{"formula": "Cd₂Ge₂P₃As", "sg": "C2", "xc": "PBEsol", "volume [Å³ per atom]": 22.8}
{"formula": "Sc2Mn2PbSi", "sg": "Imma", "xc": "r²SCAN+rVV10", "volume [Å³ per atom]": 19.4}
{"formula": "Ru2CoCuAl4", "case": "(110) film, about 8 Å thick, with Ir for the outermost Al", "xc": "PBEsol", "density of electronic states g(E) within roughly 0.2 eV on either side of the Fermi level [states/eV per atom]": 0.874, "spin polarization near E_F [%]": -15.46, "max. atomic spin moment m_s [Bohr magnetons]": 1.232}
{"formula": "MoCsTeO₆", "sg": "P312", "case": "(11-20) facet, 8.0 Å film", "xc": "HSE06", "remark": "doubtful: the cells may differ in a second way, such as a distortion that only some of them made, so their differences needn't come from the stated change", "calculated band gap [eV]": 0.00}